Computed values

Within DFT-HSE06, Li on Mg's site next to Na on Mg's site in MgO [Fm-3m] (charge -1, spin 1/2, about Cs symmetry, nucleus: Mg with 6 O at 2.03 to 2.12 Å, 2.11 Å from the atom with the most spin) (remark: HSE06, which gave the structure, may spread the hole too far) is found to have a ²⁵Mg quadrupolar coupling constant CQ of -2.81 MHz, an asymmetry parameter η of 0.73, a spin density integrated over the atom's Voronoi cell of 0.000 electrons, a s-orbital spin population in the atom's PAW sphere of -0.002 electrons and a d-projected spin magnetization within the atom's PAW sphere of 0.001 electrons.